DFT results

HfGaNaTe4 (Cm, no. 8) by r²SCAN → average of the 6 shortest interatomic distances from the Ga site 2.960 angstrom
Au2GaLuBa2Te6 (C2/m, no. 12) by PBEsol → average of the 6 shortest interatomic distances from the Ga site 2.869 angstrom
GaSc6LaN8 (C2/m, no. 12) by r²SCAN → average of the 6 shortest interatomic distances from the Ga site 2.252 angstrom
GaYN2 (C2/m, no. 12) by r²SCAN → average of the 6 shortest interatomic distances from the Ga site 2.269 angstrom
NaLiGaSbS4 (P2/m) by HSE06 → average of the 6 shortest interatomic distances from the Ga site 2.504 angstrom